## 2H-CuAlO2
Boltzmann equation in r2SCAN results
off-diagonal fraction κOD/κL at 300 K (BTE, r2SCAN): 0.34 %
max/min LTC anisotropy at 300 K (DFT-r2SCAN + BTE): 1.42
minimum over directions of the lattice thermal conductivity κl at 300 K from r2SCAN Boltzmann transport: 55.45 W m⁻¹ K⁻¹
mean fractional phonon linewidth ⟨Γ/ω⟩ at T = 300 K from r²SCAN: 1.4 %
r2SCAN BTE lattice thermal conductivity at 300 K, averaged over x, y and z: 63.13 W m⁻¹ K⁻¹
measured: CuAlO2 (delafossite, R-3m): thermal conductivity = 3.5 W/(m K) (298 K, bulk material)

## CsNa6Hg4 (space group P-6m2)
r²SCAN results
G: 5 GPa
modulus of elasticity in tension: 14 GPa

## TaV3Ga2C2 (space group P3m1, no. 156)
r²SCAN results
remark: the magnetic order is undecided
magnetization M: 0.03 Bohr magnetons per atom

## BaRu2O6 (space group P-31m, no. 162)
Boltzmann equation in the hybrid HSE06 results
HSE06 BTE fraction of phonon thermal conductivity arising from intermode tunneling at 300 K: 3.00 %
mean relative phonon linewidth at 300 K (HSE06): 1.2 %

## Ba2Ag2Se3 (space group C2/m, no. 12)
r2SCAN+rVV10 results
magnetization M: 0.00 Bohr magnetons per atom

## YBiO3 (space group R3c, no. 161)
HSE results
magnetization M: 0.00 Bohr magnetons per atom

## Mn2FeO5 (space group Cmcm, no. 63)
r2SCAN+rVV10 results
theoretical density: 4.74 g cm⁻³
ΔE vs. competing phases: 64 meV per atom
energy of cohesion: 5.17 eV per atom
DOS at EF: 0.19 per eV per atom

## LaCrOS2 (space group Pnma, no. 62)
r²SCAN results
G: 53 GPa
modulus of elasticity in tension: 134 GPa

## Ge5Te6 (space group R-3m)
GGA-PBEsol results
bulk modulus B0: 44 GPa

## Mg2HgN2 (space group I4/mmm)
r²SCAN results
ΔHf: -0.37 eV per atom

## SiS2 (space group P4_2/nmc, no. 137)
r2SCAN+rVV10 results
theoretical density: 2.45 g cm⁻³
ΔE vs. competing phases: 56 meV per atom
energy of cohesion: 4.35 eV per atom
measured: SiS2 (Ibam): cohesive energy = 4.21 eV per atom (heats of formation); SiS2 (orthorhombic, Ibam): density = 2.02 g/cm³

## langasite-type Ba3Ga3NbSi2O14 (11-21) surface
r²SCAN results
surface energy σ: 1.07 J/m²